Calculated properties

We ran r2SCAN+SOC on a neutral S interstitial in Zr3AlS [Cmcm] (30-atom cell) and found that its D(E) averaged from about 0.4 eV below to about 0.4 eV above EF is 0.535 states/eV per atom. When substitutional vanadium on the Ti site (3-fold site) in Ti-Co-Al compound Ti2CoAl [#8] (on 1 of 18 sublattice sites) is calculated with r²SCAN, the D(E) averaged from about 0.4 eV below to about 0.4 eV above EF is 0.854 states/eV per atom and the electron spin polarization in an energy window around EF is -10.14 %.